hexagonal lanthanum(III) oxide, zirconium–hafnium defect pair (Zr(La)–Hf(La)), charge +1, spin 1/2, about Cs symmetry, nucleus: La with 7 O at 2.36 to 2.79 Å, 6.49 Å from the atom with the most spin, mean of 2 alike | DFT-HSE06 (remark: this charge is never the stable one; the isotropic part lacks core polarization) | eigenvalue of the ¹³⁹La hyperfine interaction tensor with the smallest absolute value 13.7 MHz | ¹³⁹La A-tensor principal component (intermediate in magnitude) 14.3 MHz | lanthanum-139 principal hyperfine constant Azz (largest in magnitude) 14.7 MHz